formula & space group & case & observed & theory & remark & result \\
\hline
zinc-blende mercuric selenide(110) surface & F-43m & 11.1 Å thick & HgSe (F-43m): ionisation energy = 5.8 eV (photoelectric threshold) & PBE+D3(BJ) & - & VBM depth below vacuum 5.3 eV \\
ordered Ga0.5Al0.5N & P3m1 & neutral Cu_i, +2% biaxial strain in the (0001) plane, 32-atom supercell & - & GGA-PBE & - & maximum host-atom displacement 0.126 Å \\
cesium chromium iron chloride (Cs2CrFeCl6) & C2/m & - & - & GGA-PBEsol & - & formation energy per atom -1.4 eV atom⁻¹ \\
ordered W0.5Mo0.5Co3 & P-6m2 & Ni_Co (site 1 of 2), doped with 8.33% nickel & - & GGA-PBE & - & lattice constant a 5.109 Å; lattice parameter c 4.090 Å; average distance from the impurity site to the 12 nearest atoms 2.538 Å; per-atom volume change ΔV/V0 0.183 % \\
diamond-cubic Ge & Fd-3m & (001) surface, 8.6 Å film, hydrogen-capped & - & r2SCAN meta-GGA & - & E_vac − E_CBM 3.3 eV \\
rhodium metal & Fm-3m & Pd_Rh, on 1 of 27 sublattice sites & - & GGA-PBEsol & - & substitutional energy 0.3 eV \\
NaLaO2 & I41/amd & (110) surface, 8.5 Å film & - & CHGNet 0.3.0 (machine-learned potential) & - & surface energy γ 0.9 J/m2 \\
zinc-blende aluminum nitride(110) surface & - & 10.8 Å thick & AlN (P63mc): ionisation energy = 9.5 eV (air-exposed epitaxial film, unchanged after sputter and anneal, synchrotron ARUPS) & PBEsol+D3(BJ) & - & VBM depth below vacuum 5.6 eV \\
zirconium molybdenum nitride (Zr3MoN4) & P-6m2 & Ti_Zr (site 2 of 2), on 1 of 12 sublattice sites & - & vdW-DF-C09 & - & DOS within ~0.4 eV of EF 0.539 states/eV per atom \\
CoCuSbAs(11-20) surface & P3m1 & 5.7 Å thick & - & MACE-MPA-0 (machine-learned potential) & - & surface energy γ 0.8 J/m2 \\
intermetallic RuFe2Pd(110) surface & P4/mmm & 4.2 Å thick & - & MACE-MPA-0 (machine-learned potential) & not the ground state & surface energy γ 1.7 J/m2 \\
intermetallic Co10Ag3Pd & Pm & - & - & MACE-MPA-0 (machine-learned potential) & - & shear sound speed (polycrystalline) 2.739 km s⁻¹; elastic Debye temperature θD 388.2 K \\